DFT results

Task: estimate the r²SCAN+rVV10 result for GaN(10-10), with one OH on each top Ga and one H on each top N, after replacing 4.1 OH per nm² by Cl (0.99 nm² cell).
Answer: mean Bader charge before the modification (surface Ga bonded to 1 Cl of the added atoms) 1.75 e, mean Bader charge after the modification (surface Ga bonded to 1 Cl of the added atoms) 1.67 e, mean length of the intact back bonds to N before the modification (surface Ga bonded to 1 Cl of the added atoms) 1.946 Å and mean length of the intact back bonds to N after the modification (surface Ga bonded to 1 Cl of the added atoms) 1.943 Å